Relaxed structures from a DFT study of Sn on Ga's site at the Ga core of the 30° Shockley partial in GaAs (F-43m)

They can include metastable forms and reference structures, such as a clean host or a free molecule. Learned potentials proposed many of the starting structures, and made any amorphous part.

The defect in the dipole's cell (As288Ga287Sn, net moment 1 μB), relaxed in r2SCAN:
576
Lattice="21.4436 -19.6645 0.9696 20.3312 19.6645 -0.8532 0 0 16.0337" pbc="T T T"
As 12.494 9.401 -0.36
Ga 28.724 10.229 -0.282
As 17.194 6.129 -0.186
As 24.149 6.125 -0.152
Ga 19.513 6.94 -0.152
Ga 26.452 6.943 -0.201
As 19.489 9.393 -0.163
As 26.427 9.391 -0.206
Ga 14.829 10.206 -0.233
Ga 21.804 10.208 -0.156
As 14.857 12.667 -0.202
Ga 17.258 3.677 -0.123
Ga 24.211 3.674 -0.097
As 21.807 12.662 -0.119
Ga 17.188 13.482 -0.13
Ga 24.118 13.48 -0.145
As 24.14 15.933 -0.069
Ga 15.212 0.407 0.04
Ga 22.028 0.4 0.041
As 17.25 15.939 -0.041
Ga 19.582 16.775 -0.014
As 12.966 -0.462 0.111
Ga 26.853 -2.865 0.243
Ga 12.99 -2.922 0.278
As 29.292 -6.941 0.404
As 31.644 -3.596 0.409
Ga 10.735 -6.305 0.469
Ga 31.622 -6.082 0.5
As 10.759 -3.898 0.474
As 8.395 -7.005 0.601
Ga 6.106 -2.901 0.731
Ga 34.003 -2.814 0.864
As 6.142 -0.429 0.891
Ga 3.903 0.44 0.98
As 41.212 -0.426 1.11
Ga 38.935 0.415 1.173
As 4.222 2.884 1.211
As 34.16 -0.369 1.286
Ga 6.589 3.679 1.282
As 6.638 6.14 1.376
Ga 34.492 3.761 1.517
As 34.531 6.197 1.543
Ga 8.984 6.925 1.555
Ga 11.328 10.246 1.618
As 11.428 2.806 1.676
As 32.195 2.998 1.691
As 13.689 6.126 1.718
Ga 29.902 7.01 1.683
As 29.892 9.443 1.7
As 9.586 -0.627 1.772
Ga 13.744 3.668 1.792
As 27.618 6.141 1.795
Ga 16.016 6.94 1.803
As 16.002 9.398 1.784
As 22.962 9.391 1.844
Ga 18.326 10.21 1.839
Ga 25.271 10.208 1.807
As 25.267 12.656 1.84
As 18.434 2.856 1.905
As 25.374 2.857 1.912
Ga 20.742 3.672 1.917
Ga 27.665 3.689 1.863
As 20.679 6.124 1.86
Ga 22.989 6.94 1.854
As 18.341 12.667 1.876
Ga 20.662 13.486 1.896
As 23.211 -0.421 2.05
As 30.044 -0.41 1.967
Ga 11.775 0.388 2.047
Ga 25.504 0.405 2.016
As 20.71 15.941 1.981
Ga 23.027 16.775 1.963
As 16.298 -0.419 2.091
Ga 18.585 0.407 2.056
As 18.732 -16.786 2.215
Ga 21.047 -15.954 2.182
As 21.042 -3.687 2.19
Ga 16.414 -2.872 2.208
Ga 23.351 -2.872 2.193
As 21.109 -13.5 2.255
Ga 16.505 -12.663 2.315
Ga 23.431 -12.683 2.267
As 16.506 -10.217 2.337
As 23.451 -10.227 2.292
Ga 18.815 -9.404 2.292
Ga 25.776 -9.416 2.337
As 18.792 -6.953 2.274
As 25.766 -6.958 2.309
Ga 14.163 -6.161 2.345
Ga 21.102 -6.139 2.258
As 14.126 -3.711 2.293
As 28.047 -3.682 2.288
Ga 30.364 -2.828 2.328
Ga 28.091 -6.141 2.381
Ga 9.566 -3.014 2.409
Ga 32.169 0.657 2.384
As 30.449 -10.261 2.484
Ga 11.882 -9.445 2.464
As 11.873 -7.011 2.487
As 32.794 -6.939 2.539
Ga 7.24 -6.195 2.622
As 7.255 -3.754 2.68
Ga 35.135 -6.156 2.758
As 35.192 -3.696 2.845
Ga 7.501 0.401 2.78
Ga 37.549 -2.891 2.941
As 2.819 -0.425 2.98
Ga 0.544 0.421 3.04
As 37.787 -0.437 3.154
Ga 35.509 0.369 3.252
As 7.804 2.822 3.272
As 35.619 2.857 3.464
Ga 10.18 3.587 3.609
As 10.165 6.073 3.588
Ga 33.379 7.001 3.567
As 12.496 9.404 3.648
Ga 31.078 3.856 3.7
As 31.05 6.268 3.684
Ga 12.494 6.927 3.697
Ga 28.735 10.236 3.724
As 14.933 2.853 3.838
As 28.838 2.865 3.846
As 17.192 6.125 3.823
Ga 26.458 6.957 3.804
As 19.491 9.394 3.844
As 26.432 9.405 3.802
Ga 14.828 10.216 3.775
As 14.849 12.68 3.805
As 21.912 2.854 3.933
Ga 17.252 3.671 3.889
Ga 24.21 3.676 3.91
As 24.156 6.128 3.856
Ga 19.511 6.94 3.857
Ga 21.808 10.213 3.853
As 21.82 12.668 3.887
Ga 17.182 13.486 3.883
Ga 24.134 13.491 3.862
As 24.183 15.947 3.933
Ga 22.05 0.404 4.043
Ga 28.905 0.386 3.985
As 17.238 15.942 3.976
Ga 19.569 16.775 4
As 12.79 -0.44 4.133
As 19.759 -0.417 4.063
As 26.624 -0.422 4.057
Ga 15.088 0.405 4.061
As 22.187 -16.782 4.177
Ga 17.582 -15.959 4.236
Ga 24.52 -15.954 4.193
As 17.575 -3.689 4.216
As 24.528 -3.693 4.221
Ga 19.874 -2.868 4.183
As 17.643 -13.502 4.302
As 24.587 -13.498 4.273
Ga 19.955 -12.681 4.268
Ga 26.922 -12.691 4.34
As 19.968 -10.226 4.294
Ga 22.285 -9.411 4.293
As 15.328 -6.96 4.341
As 22.266 -6.957 4.272
Ga 17.631 -6.139 4.279
Ga 24.585 -6.147 4.297
Ga 12.947 -2.89 4.282
Ga 26.842 -2.867 4.255
As 13.05 -10.233 4.443
As 26.952 -10.227 4.354
Ga 15.351 -9.406 4.352
As 29.298 -6.937 4.41
As 31.658 -3.586 4.402
Ga 29.286 -9.413 4.462
Ga 10.688 -6.154 4.476
Ga 31.627 -6.073 4.502
As 10.655 -3.694 4.479
As 8.39 -6.986 4.611
Ga 6.171 -2.894 4.733
As 6.384 -0.432 4.832
Ga 34.039 -2.85 4.853
Ga 4.077 0.413 4.939
Ga 32.252 0.652 4.868
As 41.158 -0.425 5.138
Ga 38.875 0.415 5.205
As 4.251 2.871 5.208
As 34.373 -0.433 5.276
Ga 6.609 3.663 5.278
As 6.651 6.13 5.371
Ga 34.511 3.761 5.484
As 34.538 6.198 5.545
As 32.229 2.978 5.641
Ga 8.992 6.921 5.559
Ga 11.329 10.249 5.625
As 11.4 2.799 5.692
As 13.683 6.118 5.73
Ga 29.898 7.02 5.71
As 29.889 9.452 5.719
Ga 13.726 3.654 5.808
Ga 27.66 3.693 5.827
As 27.614 6.146 5.801
Ga 16.011 6.937 5.811
As 16.002 9.395 5.788
Ga 18.327 10.208 5.845
Ga 25.269 10.207 5.818
As 30.239 -0.352 5.949
As 18.434 2.856 5.914
As 25.37 2.859 5.919
Ga 20.741 3.672 5.926
As 20.679 6.124 5.868
Ga 22.989 6.94 5.859
As 22.961 9.391 5.853
As 18.348 12.665 5.88
As 25.264 12.655 5.854
Ga 20.668 13.488 5.9
Ga 18.58 0.406 6.041
Ga 25.472 0.406 6.042
As 20.725 15.943 5.978
Ga 23.045 16.783 5.959
As 16.292 -0.418 6.062
As 23.187 -0.423 6.073
Ga 11.598 0.373 6.128
As 18.721 -16.786 6.223
Ga 21.04 -15.955 6.192
As 21.037 -3.687 6.204
Ga 16.4 -2.869 6.206
Ga 23.345 -2.873 6.203
As 21.106 -13.5 6.264
Ga 16.508 -12.66 6.319
Ga 23.429 -12.679 6.276
As 16.506 -10.213 6.348
As 23.453 -10.222 6.3
Ga 18.815 -9.401 6.303
Ga 25.78 -9.411 6.346
As 18.788 -6.951 6.287
As 25.776 -6.951 6.316
Ga 14.157 -6.149 6.344
Ga 21.099 -6.139 6.269
As 14.109 -3.7 6.285
As 28.072 -3.662 6.289
Ga 30.393 -2.787 6.316
Ga 11.876 -9.428 6.448
As 11.862 -6.992 6.447
Ga 28.103 -6.126 6.385
As 30.452 -10.264 6.49
As 32.791 -6.937 6.545
Ga 7.234 -6.191 6.641
Ga 9.535 -2.965 6.567
As 7.239 -3.757 6.72
Ga 35.132 -6.156 6.775
As 35.18 -3.694 6.873
As 2.882 -0.417 6.928
Ga 7.41 0.406 6.937
Ga 37.533 -2.882 6.959
As 9.578 -0.601 7.04
Ga 0.596 0.419 7
As 37.715 -0.422 7.203
Ga 35.431 0.449 7.313
As 7.769 2.837 7.299
As 35.607 2.903 7.475
Ga 10.156 3.583 7.624
As 10.159 6.071 7.601
Ga 33.373 7.003 7.565
Ga 31.072 3.749 7.659
As 31.068 6.195 7.677
Ga 12.488 6.926 7.705
As 12.495 9.403 7.655
Ga 28.722 10.244 7.733
As 14.939 2.846 7.847
As 28.808 2.891 7.838
As 17.193 6.13 7.831
Ga 26.452 6.947 7.812
As 26.427 9.396 7.811
Ga 14.83 10.208 7.782
As 14.859 12.669 7.808
Ga 28.976 0.447 7.893
As 21.909 2.852 7.943
Ga 17.248 3.676 7.895
Ga 24.21 3.676 7.917
As 24.148 6.127 7.865
Ga 19.511 6.941 7.865
As 19.49 9.395 7.854
Ga 21.806 10.212 7.861
As 21.812 12.666 7.898
Ga 17.191 13.483 7.886
Ga 24.124 13.489 7.872
As 24.159 15.942 7.948
As 26.687 -0.412 8.029
As 17.258 15.94 7.97
Ga 19.591 16.776 8
As 12.898 -0.434 8.114
As 19.719 -0.417 8.077
Ga 15.157 0.397 8.065
Ga 22.015 0.401 8.057
As 22.199 -16.784 8.176
Ga 17.589 -15.953 8.246
Ga 24.533 -15.96 8.19
As 17.556 -3.684 8.224
As 24.538 -3.686 8.225
Ga 19.859 -2.867 8.192
Ga 26.854 -2.86 8.25
As 17.643 -13.498 8.309
As 24.593 -13.503 8.272
Ga 19.957 -12.68 8.276
Ga 26.93 -12.702 8.339
As 19.972 -10.225 8.301
Ga 22.289 -9.409 8.301
As 15.311 -6.954 8.349
As 22.273 -6.954 8.279
Ga 17.617 -6.135 8.287
Ga 24.592 -6.142 8.302
Ga 12.951 -2.889 8.293
As 13.031 -10.216 8.447
As 26.954 -10.235 8.359
Ga 15.339 -9.403 8.359
As 29.294 -6.941 8.418
As 31.64 -3.593 8.408
Ga 29.286 -9.418 8.467
Ga 10.726 -6.251 8.492
Ga 31.623 -6.08 8.511
As 10.717 -3.845 8.496
As 8.395 -6.991 8.62
Ga 6.128 -2.871 8.751
Ga 33.996 -2.837 8.869
As 6.213 -0.407 8.92
Ga 3.96 0.424 8.986
As 41.23 -0.425 9.118
Ga 38.95 0.415 9.171
As 4.229 2.877 9.226
As 34.199 -0.386 9.287
Ga 6.592 3.672 9.294
As 6.642 6.136 9.389
Ga 34.507 3.76 9.511
As 34.531 6.197 9.55
Ga 8.987 6.92 9.569
Ga 11.329 10.244 9.633
As 11.415 2.795 9.699
As 32.192 3.032 9.682
As 13.686 6.122 9.736
Ga 29.9 7.014 9.683
As 29.89 9.448 9.712
Ga 13.726 3.661 9.808
As 27.619 6.142 9.808
Ga 16.012 6.939 9.82
As 16.001 9.397 9.8
Ga 25.268 10.208 9.824
As 18.427 2.855 9.922
As 25.376 2.859 9.925
Ga 20.736 3.67 9.934
Ga 27.668 3.689 9.86
As 20.676 6.123 9.878
Ga 22.986 6.939 9.87
As 22.96 9.39 9.862
Ga 18.325 10.21 9.855
As 18.342 12.668 9.893
As 25.264 12.655 9.859
Ga 20.663 13.488 9.912
As 9.513 -0.609 9.953
As 30.023 -0.42 9.955
Ga 25.499 0.407 10.014
As 20.716 15.944 9.997
Ga 23.035 16.779 9.978
As 16.265 -0.416 10.115
As 23.208 -0.422 10.059
Ga 11.696 0.365 10.094
Ga 18.561 0.405 10.076
As 18.737 -16.787 10.224
Ga 21.052 -15.956 10.195
As 21.04 -3.687 10.204
Ga 16.395 -2.867 10.227
Ga 23.35 -2.872 10.206
Ga 32.161 0.66 10.163
As 21.112 -13.502 10.269
Ga 16.506 -12.662 10.327
Ga 23.435 -12.685 10.28
As 16.505 -10.215 10.349
As 23.453 -10.228 10.307
Ga 18.815 -9.403 10.306
As 18.79 -6.952 10.287
As 25.769 -6.959 10.323
Ga 21.101 -6.139 10.272
As 14.101 -3.694 10.306
As 28.048 -3.682 10.3
Ga 30.369 -2.84 10.334
Ga 25.779 -9.418 10.351
Ga 14.151 -6.145 10.363
Ga 28.094 -6.142 10.394
As 30.451 -10.264 10.499
Ga 11.876 -9.427 10.479
As 11.859 -6.99 10.507
Ga 9.547 -2.96 10.478
As 32.795 -6.94 10.551
Ga 7.235 -6.189 10.642
As 7.251 -3.754 10.707
Ga 35.139 -6.167 10.77
As 35.199 -3.706 10.85
Ga 7.528 0.397 10.909
Ga 37.557 -2.897 10.953
As 2.843 -0.421 10.991
Ga 0.562 0.419 11.051
As 37.81 -0.441 11.158
Ga 35.544 0.38 11.242
As 7.782 2.835 11.305
As 35.623 2.862 11.471
Ga 10.158 3.58 11.62
As 10.163 6.069 11.61
Ga 33.384 6.999 11.573
Ga 31.059 3.876 11.69
As 31.048 6.282 11.691
Ga 12.49 6.924 11.713
As 12.495 9.401 11.666
Ga 28.734 10.231 11.74
As 17.187 6.122 11.84
Ga 26.458 6.954 11.818
As 26.431 9.402 11.818
Ga 14.827 10.212 11.792
As 14.849 12.677 11.823
As 14.923 2.845 11.855
As 21.912 2.853 11.947
As 28.832 2.869 11.859
Ga 17.244 3.666 11.907
Ga 24.21 3.675 11.923
As 24.155 6.127 11.871
Ga 19.507 6.937 11.874
As 19.488 9.392 11.861
Ga 21.805 10.21 11.87
As 21.816 12.666 11.905
Ga 17.182 13.484 11.9
Ga 24.13 13.489 11.879
Ga 28.868 0.393 11.963
As 17.238 15.942 11.994
As 24.175 15.945 11.957
Ga 19.569 16.775 12.014
As 19.76 -0.419 12.072
As 26.603 -0.429 12.062
Ga 15.06 0.398 12.102
Ga 22.051 0.403 12.054
As 22.189 -16.783 12.193
Ga 17.594 -15.958 12.247
Ga 24.522 -15.956 12.204
As 17.574 -3.69 12.226
As 24.527 -3.696 12.235
Ga 19.873 -2.869 12.197
As 12.748 -0.438 12.195
As 17.645 -13.502 12.314
As 24.589 -13.5 12.288
Ga 19.959 -12.682 12.281
As 19.969 -10.227 12.307
Ga 22.286 -9.412 12.307
As 15.327 -6.96 12.35
As 22.266 -6.958 12.286
Ga 17.631 -6.14 12.293
Ga 24.586 -6.15 12.311
Ga 12.937 -2.884 12.313
Ga 26.842 -2.875 12.267
Ga 26.923 -12.691 12.351
As 26.952 -10.227 12.37
Ga 15.352 -9.405 12.364
As 29.297 -6.939 12.426
As 31.657 -3.591 12.419
As 13.051 -10.235 12.451
Ga 29.287 -9.416 12.476
Ga 10.683 -6.152 12.514
Ga 31.63 -6.085 12.519
As 10.646 -3.692 12.53
As 8.388 -6.992 12.627
Ga 6.162 -2.901 12.753
Ga 34.048 -2.907 12.868
As 6.347 -0.437 12.901
Sn 32.244 0.638 12.85
Ga 4.052 0.417 12.986
As 41.159 -0.424 13.147
Ga 38.877 0.418 13.222
As 4.242 2.875 13.23
As 34.51 -0.494 13.305
Ga 6.595 3.682 13.293
As 6.644 6.142 13.393
Ga 34.555 3.778 13.503
As 34.545 6.21 13.56
Ga 8.987 6.924 13.574
Ga 11.328 10.245 13.642
As 11.379 2.779 13.721
As 32.229 3.102 13.68
As 13.675 6.107 13.748
Ga 29.896 7.013 13.73
As 29.891 9.445 13.734
Ga 13.717 3.64 13.824
Ga 27.656 3.693 13.849
As 27.613 6.143 13.817
Ga 16.005 6.929 13.828
As 15.997 9.389 13.807
Ga 25.268 10.201 13.834
As 18.437 2.855 13.928
As 25.368 2.857 13.935
Ga 20.744 3.671 13.941
As 20.68 6.123 13.884
Ga 22.989 6.937 13.875
As 22.959 9.388 13.869
Ga 18.323 10.204 13.862
As 25.259 12.648 13.871
As 18.342 12.661 13.898
Ga 20.663 13.485 13.917
As 30.113 -0.412 13.983
As 20.714 15.941 13.997
Ga 23.031 16.78 13.977
As 16.313 -0.425 14.072
As 23.19 -0.424 14.085
Ga 18.596 0.405 14.055
Ga 25.473 0.406 14.061
As 18.72 -16.785 14.24
Ga 21.041 -15.955 14.207
As 21.04 -3.688 14.216
Ga 16.413 -2.876 14.223
Ga 23.348 -2.874 14.219
As 21.106 -13.5 14.28
Ga 16.519 -12.655 14.334
Ga 23.428 -12.68 14.29
As 23.451 -10.224 14.316
Ga 18.819 -9.401 14.317
As 18.791 -6.952 14.3
As 25.771 -6.955 14.332
Ga 21.101 -6.14 14.284
As 14.124 -3.714 14.294
As 28.061 -3.674 14.309
Ga 11.618 0.369 14.254
As 16.51 -10.211 14.361
Ga 25.778 -9.414 14.362
Ga 14.166 -6.163 14.36
Ga 28.098 -6.138 14.404
Ga 30.395 -2.849 14.356
As 30.45 -10.262 14.508
Ga 11.882 -9.449 14.462
As 11.874 -7.016 14.46
As 32.79 -6.94 14.567
Ga 9.529 -3.013 14.637
Ga 7.232 -6.21 14.655
As 7.227 -3.774 14.741
Ga 35.133 -6.167 14.797
As 35.18 -3.705 14.905
Ga 37.532 -2.884 14.979
As 2.846 -0.418 14.957
Ga 0.568 0.422 15.025
Ga 7.339 0.426 14.991
As 37.719 -0.421 15.225
As 9.513 -0.62 15.263
As 7.756 2.848 15.317
Ga 35.444 0.463 15.4
As 35.608 2.915 15.508
Ga 10.149 3.593 15.644
As 10.154 6.076 15.62
Ga 33.379 6.995 15.59
As 31.067 6.2 15.702
Ga 12.487 6.925 15.722
Ga 31.055 3.758 15.75
As 14.947 2.847 15.861
As 28.796 2.892 15.864
Ga 28.959 0.455 15.984
As 21.912 2.851 15.959
As 19.735 -0.418 16.09
As 26.677 -0.416 16.054
As 22.191 -16.783 16.196
Ga 24.523 -15.955 16.207
As 17.568 -3.69 16.239
As 24.536 -3.687 16.243
Ga 19.869 -2.869 16.208
Ga 17.594 -15.95 16.268
As 17.644 -13.495 16.329
As 24.588 -13.499 16.292
Ga 19.958 -12.679 16.294
As 19.972 -10.224 16.318
Ga 22.288 -9.409 16.318
As 22.272 -6.954 16.296
Ga 17.625 -6.141 16.304
Ga 24.591 -6.143 16.321
Ga 26.924 -12.696 16.36
As 26.951 -10.231 16.38
Ga 15.344 -9.411 16.376
As 15.321 -6.963 16.364
As 13.036 -10.228 16.464
Ga 29.284 -9.417 16.486
